Crystal & Case & Functional & Remark & Result \\
\hline
Ru growth on the Ru(0001) surface by thermal ALD with Ru(EtCp)2 as precursor and O2 followed by CH3OH as co-reactants & doses: 10 Pa for 2 s then 100 Pa for 10 s then 100 Pa for 10 s, with 5 s purges & a mean-field microkinetic model on r2SCAN+rVV10//rev-vdW-DF2 (worse than guessing on published processes) & this model missed its lab check; the model has no sink for the precursor's carbon, so any that stays limits growth & minimum temperature of the ALD window, scanned from 50 to 400 °C 225 °C \\
thermal ALD recipe for IrSi (pulse order: IrCl(CO)3, SiH4, H2) on IrSi(011) with Si surface termination (b < a < c cell) & doses: 10 Pa for 2 s then 100 Pa for 10 s then 100 Pa for 10 s, with 5 s purges & a mean-field microkinetic model on RPBE//rev-vdW-DF2 (worse than guessing on published processes) & this model missed its lab check; growth from the precursor alone may be false; the model has no sink for the precursor's carbon, so any that stays limits growth; some by-products' volatility is assumed; a dose's limit may be the assumed depth at some temperatures & minimum temperature of the ALD window, scanned from 50 to 400 °C 150 °C \\
thermal ALD of CoSi on Co/Si-terminated CoSi(100) using Co(CH2CHCH2)(CO)3, SiHCl3 and H2 in sequence & doses: 10 Pa for 2 s then 100 Pa for 10 s then 100 Pa for 10 s, with 5 s purges & a mean-field microkinetic model on RPBE//rev-vdW-DF2 (worse than guessing on published processes) & this model missed its lab check; growth from the precursor alone may be false; the model has no sink for the precursor's carbon, so any that stays limits growth; some by-products' volatility is assumed & minimum temperature of the ALD window, scanned from 50 to 400 °C 200 °C \\
Ir(EtCp)(COD)/O3/H2 thermal ALD process for Ir on Ir(111) & doses: 10 Pa for 2 s then 100 Pa for 10 s then 100 Pa for 10 s, with 5 s purges, cod: 1,5-cyclooctadiene & a mean-field microkinetic model on r2SCAN+rVV10//rev-vdW-DF2 (worse than guessing on published processes) & this model missed its lab check; the model has no sink for the precursor's carbon, so any that stays limits growth & minimum temperature of the ALD window, scanned from 50 to 400 °C 325 °C \\
Rh(111) surface under thermal ALD of Rh with [RhCl(CO)2]2, O2 and H2 supplied in turn & doses: 10 Pa for 2 s then 100 Pa for 10 s then 100 Pa for 10 s, with 5 s purges & a mean-field microkinetic model on RPBE//rev-vdW-DF2 (worse than guessing on published processes) & this model missed its lab check; the model has no sink for the precursor's carbon, so any that stays limits growth & minimum temperature of the ALD window, scanned from 50 to 400 °C 75 °C \\
thermal ALD of NiAl on Al/Ni-terminated NiAl(110) using NiCl2, Al(CH3)2Cl and H2 in sequence & doses: 10 Pa for 2 s then 100 Pa for 10 s then 100 Pa for 10 s, with 5 s purges & a mean-field microkinetic model on r2SCAN+rVV10//rev-vdW-DF2 (worse than guessing on published processes) & this model missed its lab check; growth from the precursor alone may be false; a dose's limit may be the assumed depth at some temperatures & minimum temperature of the ALD window, scanned from 50 to 400 °C 225 °C; atomic layer deposition window, upper temperature (scanned 50–400 °C) 325 °C \\
thermal ALD of NbSi2 on Si-terminated NbSi2(10-12) from Nb(N(CH3)2)5, then SiH2I2 & doses: 10 Pa for 2 s then 100 Pa for 10 s, with 5 s purges & a mean-field microkinetic model on r2SCAN+rVV10//rev-vdW-DF2 (worse than guessing on published processes) & this model missed its lab check; growth from the precursor alone may be false; the model has no sink for the precursor's carbon, so any that stays limits growth; some by-products' volatility is assumed; saturation is unsure, as dense layers rebuild the surface & minimum temperature of the ALD window, scanned from 50 to 400 °C 350 °C \\
RhSi thermal ALD with sequential Rh(CH2CHCH2)3 and SiH2Cl2 pulses on Si-terminated RhSi(011) (MnP-type cell with b < a < c) & doses: 10 Pa for 2 s then 100 Pa for 10 s, with 5 s purges & a mean-field microkinetic model on rev-vdW-DF2 (worse than guessing on published processes) & this model missed its lab check; growth from the precursor alone may be false; the precursor already loosens a ligand as it lands; the model has no sink for the precursor's carbon, so any that stays limits growth; some by-products' volatility is assumed; the precursor may go on decomposing, so the real window may end far lower; the film may be impure & minimum temperature of the ALD window, scanned from 50 to 400 °C 300 °C \\
thermal-mode ALD Mo on Mo(110) (precursor: MoF5, co-reactant: B2H6) & doses: 10 Pa for 2 s then 100 Pa for 10 s, with 5 s purges & a mean-field microkinetic model on RPBE//rev-vdW-DF2 (worse than guessing on published processes) & this model missed its lab check & minimum temperature of the ALD window, scanned from 50 to 400 °C 250 °C; atomic layer deposition window, upper temperature (scanned 50–400 °C) 400 °C \\
thermal atomic layer deposition of RhAl on the Al/Rh-terminated RhAl(110) surface with Rh(CH2CHCH2)3 followed by Al(N(CH3)2)3 and finally H2 & doses: 10 Pa for 2 s then 100 Pa for 10 s then 100 Pa for 10 s, with 5 s purges & a mean-field microkinetic model on rev-vdW-DF2 (worse than guessing on published processes) & this model missed its lab check; the model has no sink for the precursor's carbon, so any that stays limits growth; the precursor may go on decomposing, so the real window may end far lower; the film may be impure; the window has gaps & minimum temperature of the ALD window, scanned from 50 to 400 °C 250 °C \\
thermally driven ALD of RuSi (pulse order: RuCl4, SiHCl3, H2) on the CsCl-type RuSi(110) surface terminated by ruthenium and silicon & doses: 10 Pa for 2 s then 100 Pa for 10 s then 100 Pa for 10 s, with 5 s purges & a mean-field microkinetic model on r2SCAN+rVV10//rev-vdW-DF2 (worse than guessing on published processes) & this model missed its lab check; growth from the precursor alone may be false; some by-products' volatility is assumed; the precursor may be bound too weakly, as this method favours another spin; a dose's limit may be the assumed depth at some temperatures & minimum temperature of the ALD window, scanned from 50 to 400 °C 175 °C; atomic layer deposition window, upper temperature (scanned 50–400 °C) 275 °C \\
thermal ALD of MoSi2 on Si-terminated tetragonal MoSi2(112) using MoF6 and then SiH4 & doses: 10 Pa for 2 s then 100 Pa for 10 s, with 5 s purges & a mean-field microkinetic model on rev-vdW-DF2 (worse than guessing on published processes) & this model missed its lab check; some by-products' volatility is assumed; saturation is unsure, as dense layers rebuild the surface; rests on which adsorbates are assumed to crowd each other; the precursor may go on decomposing, so the real window may end far lower; a dose's limit may be the assumed depth at some temperatures & minimum temperature of the ALD window, scanned from 50 to 400 °C 300 °C; atomic layer deposition window, upper temperature (scanned 50–400 °C) 400 °C \\
AB-type thermal ALD process for CoSi2 (A = Co(Me-amd)2, B = Si2H6) on CoSi2(111) with Si termination & doses: 10 Pa for 2 s then 100 Pa for 10 s, with 5 s purges, Me-amd: N,N'-dimethylacetamidinate & a mean-field microkinetic model on RPBE//rev-vdW-DF2 (worse than guessing on published processes) & this model missed its lab check; growth from the precursor alone may be false; the precursor already loosens a ligand as it lands; the model has no sink for the precursor's carbon, so any that stays limits growth; a dose's limit may be the assumed depth at some temperatures & minimum temperature of the ALD window, scanned from 50 to 400 °C 325 °C \\
thermal ALD of PtSi on Si-terminated PtSi(011) (b < a < c setting) using PtCl2(CO)2 followed by SiH3CH3 & doses: 10 Pa for 2 s then 100 Pa for 10 s, with 5 s purges & a mean-field microkinetic model on r2SCAN+rVV10//rev-vdW-DF2 (worse than guessing on published processes) & this model missed its lab check; growth from the precursor alone may be false; the model has no sink for the precursor's carbon, so any that stays limits growth; some by-products' volatility is assumed; saturation is unsure, as dense layers rebuild the surface; a dose's limit may be the assumed depth at some temperatures & minimum temperature of the ALD window, scanned from 50 to 400 °C 400 °C \\